First-principles data

r2SCAN gives BaFe2O6Sn (space group P4/mmm) a cell volume per atom of 11.7 A^3/atom.

HSE06 gives Al2As3In (space group Cm) (Imm2-type ordering) a cell volume per atom of 24.5 A^3/atom.

PBEsol gives OSc2 (space group P-3m1) a ΔEf of -2.05 eV atom⁻¹.

r2SCAN predicts that GeMoSi2Ti4 (space group Cmmm) has a ΔEf of -0.51 eV atom⁻¹.